First-principles data

DFT-r2SCAN run on La₄Zr₃O₁₂ (P1̄) finished: cell volume per atom = 15 Å³/atom
r²SCAN with spin–orbit coupling run on SrTaAsO₆ (P312), electron carriers finished: maximum S²σ/τ at 300 K = 4.0 ×10¹⁰ W/(m K² s), maximum S²σ/τ at 600 K = 11 ×10¹⁰ W/(m K² s), maximum S²σ/τ at 900 K = 20 ×10¹⁰ W/(m K² s)
r²SCAN+rVV10 run on HgCd₂Se₂S (Cmc2₁), 300 K finished: 50% thermal conductivity accumulation frequency = 21 1/cm, 90% thermal conductivity accumulation frequency = 89 1/cm
r²SCAN+rVV10 run on ZnMnGa4Se8 (P-4) finished: root-mean-square displacement of Zn along one axis at 0 K = 0.049 Å, root-mean-square displacement of Mn along one axis at 0 K = 0.050 Å, root-mean-square displacement of Ga along one axis at 0 K = 0.044 Å, root-mean-square displacement of Se along one axis at 0 K = 0.043 Å